Calculated properties

DFT (r2SCAN) gives a neutral vacant Ba site (12-fold site) in Ba₃SnO (Imma) (30 atoms per supercell) a mean outward shift of the defect site's first shell of neighbours of 0.214 Å and a largest shift of a host atom of 0.388 Å.
DFT (r2SCAN) gives a neutral vacant Sb site in Zr₅Sb₃Se (P6₃/mcm) (36 atoms per supercell) a mean outward shift of the defect site's first shell of neighbours of -0.035 Å and a largest shift of a host atom of 0.163 Å.
DFT (r2SCAN) gives a neutral P vacancy (site 1 of 6) in In5Ga3P6As2 (Pm) (32-atom cell) a mean outward shift of the defect site's first shell of neighbours of -0.148 Å and a largest shift of a host atom of 0.650 Å.
DFT (r2SCAN) predicts that a neutral P vacancy (3-fold site) in Ca2Ni3P4 (P-4m2) (36-atom cell) has a mean outward shift of the defect site's first shell of neighbours of 0.231 Å and a largest shift of a host atom of 0.357 Å.
DFT (r2SCAN) gives a neutral vacant Ir site (10-fold site) in TiIrGe (P6̄2c) (36 atoms per supercell) a mean outward shift of the defect site's first shell of neighbours of -0.047 Å and a largest shift of a host atom of 0.139 Å.
DFT (r2SCAN) gives a neutral Se-on-Te antisite defect (site 2 of 3) in HgZn₅Se₃Te₃ (Cm) (36 atoms per supercell) a mean outward shift of the defect site's first shell of neighbours of -0.132 Å and a largest shift of a host atom of 0.143 Å.
DFT (r2SCAN) predicts that a neutral vacant Zn site (site 3 of 3) in Hf₆CuZn₅ (C2/m) (24 atoms per supercell) has a mean outward shift of the defect site's first shell of neighbours of -0.082 Å and a largest shift of a host atom of 0.107 Å.
DFT (r2SCAN) predicts that a neutral vacant Ca site (5-fold site) in Ca₄Pt₃ (R3̄m) (28 atoms per supercell) has a mean outward shift of the defect site's first shell of neighbours of 0.129 Å and a largest shift of a host atom of 0.255 Å.
DFT (r2SCAN) gives a neutral vacant Si site (site 2 of 4) in ordered Ge₀.₁₂₅Si₀.₈₇₅ (P2/c) (32 atoms per supercell) a mean outward shift of the defect site's first shell of neighbours of -0.239 Å and a largest shift of a host atom of 0.360 Å.
DFT (r2SCAN) predicts that a neutral vacant Tc site in TcSi (P2₁3) (32 atoms per supercell) has a mean outward shift of the defect site's first shell of neighbours of -0.058 Å and a largest shift of a host atom of 0.246 Å.
DFT (r2SCAN) gives a neutral Zn-on-Pd antisite defect (next to 4 Cu, 6 Pd and 4 Zn) in Pd₃CuZn₂ (P4/mmm) (24 atoms per supercell) a mean outward shift of the defect site's first shell of neighbours of -0.006 Å and a largest shift of a host atom of 0.077 Å.
DFT (r2SCAN) gives a neutral I vacancy (2-fold site) in Cs2SnBrI3 (Immm) (35-atom cell) (remark: doubtful: a label or description may not fit the structure that was computed) a mean outward shift of the defect site's first shell of neighbours of 0.160 Å and a largest shift of a host atom of 0.584 Å.
DFT (PBEsol) gives a neutral Al-on-Sb antisite (6-fold site) in In5AlAs3Sb3 (Amm2) (24-atom cell) a mean outward shift of the defect site's first shell of neighbours of -0.073 Å and a largest shift of a host atom of 0.223 Å.
r2SCAN+D3(BJ) predicts that a neutral Te-on-Se antisite defect (site 1 of 3) in Pt₃SSe₃Te₂ (Cm) (27 atoms per supercell) has a mean outward shift of the defect site's first shell of neighbours of 0.013 Å and a largest shift of a host atom of 0.029 Å.
DFT (r2SCAN) predicts that a neutral P-on-Ga antisite defect (site 3 of 4) in Ga₄BNP₄ (Cm) (30 atoms per supercell) has a mean outward shift of the defect site's first shell of neighbours of -0.018 Å and a largest shift of a host atom of 0.267 Å.
DFT (r2SCAN) gives a neutral Ta-on-Ni antisite defect in Ti₂TaNi₂Al₅ (P4/mbm) (40 atoms per supercell) a mean outward shift of the defect site's first shell of neighbours of 0.077 Å and a largest shift of a host atom of 0.210 Å.